C28H28Cu2I2N6S2 (space group P-1) by r2SCAN+rVV10 -> hole mass (along a) 13 m_e
C6H20CoN2O12 (space group P-1) by HSE06 -> theoretical band gap 4.84 eV
ScIrPdSn (space group F-43m) by r²SCAN -> interband ε2 (0.5 eV) 46, interband ε2 (0.75 eV) 59, interband ε2 (1 eV) 15, interband ε2 (1.25 eV) 6.1, interband ε2 (1.5 eV) 12, interband ε2 (2 eV) 12
As1 Sc4 Te4 (space group No. 12) by r2SCAN+rVV10 -> mean Bader charge (Sc) 1.65 e, mean Bader charge (As) -1.83 e, mean Bader charge (Te) -1.19 e
Cr1 Hf1 O6 Sr2 (space group No. 87) by r2SCAN+U -> electron effective mass 0.76 m_e
Se8 Ti5 Tl1 (space group No. 12) by r²SCAN -> magnetisation 0.15 T, spin polarisation at Fermi level 33 %
Ba1 Co3 O6 (space group No. 12) by r2SCAN+U -> elastic constant (C11) 280 GPa, elastic constant (C12) 79.9 GPa, elastic constant (C13) 47.0 GPa, elastic constant (C22) 277 GPa, elastic constant (C23) 49.2 GPa, elastic constant (C33) 191 GPa
K1 Np1 O5 Sr2 (space group No. 71) by r²SCAN -> hole mass (along b) 19 m_e
Cl7 Mo2 O2 Tl1 (space group No. 2) by r2SCAN+U+rVV10 -> field gradient Vzz (Tl) 5.48 ×10²¹ V/m², field gradient's asymmetry (Tl) 0.73
Cu1 Ga4 Pd1 (space group No. 140) by r²SCAN -> volume 15.8 Å³/atom
Br6 Li1 Sn1 Tl1 (space group No. 163) by r2SCAN+rVV10 -> electron effective mass 1.30 m_e
copper dithiocyanate (space group No. 2) by r2SCAN+rVV10 -> electron effective mass 16.00 m_e